DFT results

Crystal; Space group; Case; Method; Remark; Result
Sn₂Ge₂Si₃; R3m; under biaxial strain of +0.8% in the (0001) plane; r2SCAN meta-GGA; -; mean atomic volume 25.1 A^3/atom
Ti₃TaCo₄Cu₄; Pmm2; -; EAM (force field); without LO-TO splitting; top zone-centre optical mode 314 cm^-1